Simulation summary

r²SCAN with HSE06 band edges gives Ca vacancy in Ca2Pb (space group Pnma) (site 4c at 0.16 0.25 0.57, in the growth that favours it most) (remark: further charges may be stable) a formation energy with Fermi level in mid gap of 0.68 eV.

r²SCAN with HSE06 band edges predicts that $\mathrm{Li_{Zn}}$ in monoclinic Zn$_{2}$TeS (space group Cm, no. 8) (Wyckoff site 2a, (x, y, z) = (0.74, 0, 0.2), atomic chemical potentials minimizing the defect formation energy) has a formation energy with Fermi level in mid gap of -0.31 eV.